formula & case & method & remark & thermodynamic threshold (T = 0 K) [eV] \\
\hline
gas-phase EI fragmentation SnFBr + e⁻ → [SnF]⁺ + Br + 2e⁻ & - & B2GP-PLYP-D3(BJ)//ωB97X-D3(BJ) & not checked against measurements & 10.70 \\
dissociative electron ionisation of an isolated IF6 molecule giving neutral IF5, F⁺ and 2 outgoing electrons & - & CCSD(T)//ωB97X-D3(BJ) & not checked against measurements & 18.19 \\
gas-phase dissociative ionization e⁻ + SeEtF → SeF + C2H5⁺ + 2 e⁻ & - & ωB97M-V//ωB97X-D3(BJ) & not checked against measurements & 10.66 \\
gas-phase dissociative ionization e⁻ + GeHEt2 → GeEt2 + H⁺ + 2 e⁻ & - & PBE0-D3(BJ)//ωB97X-D3(BJ) & not checked against measurements & 15.97 \\
formation of the CFClI⁺/Cl⁻ ion pair in electron collisions with free CFCl2I molecules & - & r2SCAN-D4//ωB97X-D3(BJ) & not checked against measurements & 7.33 \\
electron-impact ion-pair formation from gas-phase RhH(PF3) yielding RhH⁺ and PF3⁻ & - & CCSD(T)//ωB97X-D3(BJ) & not checked against measurements & 11.07 \\
Co⁻ + SiH3 channel in DEA to Co(SiH3) in the gas phase & - & PBE0-D3(BJ)//ωB97X-D3(BJ) & not checked against measurements & 1.52 \\
gas-phase dissociative electron attachment e⁻ + HfCl2(NMe2)2 → HfCl(NMe2)2 + Cl⁻ & - & ωB97M-V//ωB97X-D3(BJ) & not checked against measurements & 1.94 \\
the gas-phase dissociative ionization e⁻ + TaI → Ta + I⁺ + 2 e⁻ & - & B2GP-PLYP-D3(BJ)//ωB97X-D3(BJ) & not checked against measurements; includes a large, rough spin-orbit shift; a ground state's spin is unsure; an atom's spin-orbit lowering may be too small & 12.76 \\
the gas-phase dissociative ionization e⁻ + SiFBr2I → SiFBrI⁺ + Br + 2 e⁻ & - & CCSD(T)//ωB97X-D3(BJ) & not checked against measurements & 11.53 \\
gas-phase dissociative electron attachment e⁻ + InH(OtBu) → In(OtBu) + H⁻ & - & r2SCAN-D4//ωB97X-D3(BJ) & not checked against measurements & 0.36 \\
formation of the LaCl⁺/O⁻ ion pair in electron collisions with free LaOCl molecules & - & B2GP-PLYP-D3(BJ)//ωB97X-D3(BJ) & not checked against measurements & 11.90 \\
gas-phase negative ion formation via e⁻ + AsHCl2 → AsCl2 + H⁻ & - & ωB97M-V//ωB97X-D3(BJ) & not checked against measurements & 1.97 \\
dissociative electron ionisation of an isolated AsOCl3 molecule giving neutral AsOCl2, Cl⁺ and 2 outgoing electrons & - & CCSD(T)//ωB97X-D3(BJ) & not checked against measurements & 15.85 \\
the gas-phase dissociative ionization e⁻ + YCl3 → YCl2 + Cl⁺ + 2 e⁻ & - & PBE0-D3(BJ)//ωB97X-D3(BJ) & not checked against measurements & 18.21 \\
gas-phase ion-pair formation e⁻ + Mo(PhEt)(CO) → Mo(CO)⁻ + PhEt⁺ + e⁻ & PhEt: ethylbenzene & ωB97M-V//ωB97X-D3(BJ) & not checked against measurements; the double hybrid and the other functionals disagree; a ground state's spin is unsure; spin-contaminated & 10.50 \\
gas-phase ion-pair formation e⁻ + B(NMe3) → B⁻ + NMe3⁺ + e⁻ & - & ωB97M-V//ωB97X-D3(BJ) & not checked against measurements & 8.31 \\
gas-phase dissociative ionization e⁻ + Ru(MeCp)(NH2) → Ru(NH2)⁺ + MeCp + 2 e⁻ & - & r2SCAN-D4//ωB97X-D3(BJ) & not checked against measurements & 11.65 \\
gas-phase EI fragmentation OsF4 + e⁻ → [OsF3]⁺ + F + 2e⁻ & - & CCSD(T)//ωB97X-D3(BJ) & not checked against measurements; a ground state's spin is unsure & 14.08 \\
gas-phase dissociative electron attachment e⁻ + RhCp(CO)(CNMe) → RhCp(CNMe)⁻ + CO & CNMe: methyl isocyanide & B2GP-PLYP-D3(BJ)//ωB97X-D3(BJ) & not checked against measurements; spin-contaminated & 1.55 \\
SeOF2⁻ formation by electron attachment to gas-phase SeOF3 with loss of a neutral fluorine atom & - & r2SCAN-D4//ωB97X-D3(BJ) & not checked against measurements & -0.88 \\
the gas-phase dissociative electron attachment e⁻ + NiCl2(PH3) → NiCl(PH3)⁻ + Cl & - & r2SCAN-D4//ωB97X-D3(BJ) & not checked against measurements; the double hybrid and the other functionals disagree & 1.58 \\
gas-phase dissociative electron attachment e⁻ + MgCl(NHMe) → Mg(NHMe)⁻ + Cl & - & CCSD(T)//ωB97X-D3(BJ) & not checked against measurements & 3.73 \\
gas-phase dissociative electron attachment e⁻ + ZnH(NEtMe) → Zn(NEtMe)⁻ + H & - & r2SCAN-D4//ωB97X-D3(BJ) & not checked against measurements & 2.11 \\
gas-phase dissociative electron attachment e⁻ + MnMe2 → MnMe⁻ + CH3 & - & ωB97M-V//ωB97X-D3(BJ) & not checked against measurements & 1.84 \\
gas-phase ion-pair formation e⁻ + Ta(OEt) → Ta⁺ + OEt⁻ + e⁻ & - & CCSD(T)//ωB97X-D3(BJ) & not checked against measurements; spin-contaminated; an atom's spin-orbit lowering may be too small & 10.43 \\
formation of the TeF⁺/H⁻ ion pair in electron collisions with free TeHF molecules & - & PBE0-D3(BJ)//ωB97X-D3(BJ) & not checked against measurements & 11.13 \\
gas-phase ion-pair formation e⁻ + InH(NMe2) → In(NMe2)⁺ + H⁻ + e⁻ & - & PBE0-D3(BJ)//ωB97X-D3(BJ) & not checked against measurements & 7.22 \\
the gas-phase ion-pair formation e⁻ + InMeF2 → InMeF⁺ + F⁻ + e⁻ & - & CCSD(T)//ωB97X-D3(BJ) & not checked against measurements & 8.68 \\
gas-phase dissociative electron attachment e⁻ + MoCl5(SMe2) → MoCl5⁻ + Me2S & - & B2GP-PLYP-D3(BJ)//ωB97X-D3(BJ) & not checked against measurements & -2.99 \\
dissociative electron attachment to gas-phase AgCl(N2) producing AgCl⁻ and N2 & - & B2GP-PLYP-D3(BJ)//ωB97X-D3(BJ) & not checked against measurements & -0.96 \\
gas-phase dissociative ionization e⁻ + Al(EtCp)Me → Al(EtCp) + CH3⁺ + 2 e⁻ & - & B2GP-PLYP-D3(BJ)//ωB97X-D3(BJ) & not checked against measurements & 10.79 \\